Computed values

[r²SCAN+rVV10] triclinic PmCdF5 (P-1, No. 2): D_calc = 6.62 g/cm³, energy relative to the most stable decomposition products = 14 meV per atom